First-principles data

The P<sub>Ge</sub>-V<sub>Ge</sub> associate in Ge-I (at the measured lattice, charge 0, spin 1/2, about Cs symmetry, nucleus: Ge with 3 Ge at 2.46 to 2.48 Å, with the most spin) was studied in r²SCAN on HSE06 geometries (remark: probably depends on the cell's size; sensitive to the k-mesh; rough, as it's sensitive to the k-mesh; the isotropic part lacks core polarization), where its a<sub>iso</sub>(⁷³Ge) equals -154 MHz and its ⁷³Ge anisotropic hf coupling A<sub>aniso</sub> (A∥ = A<sub>iso</sub> + 2A_aniso) equals -14.1 MHz.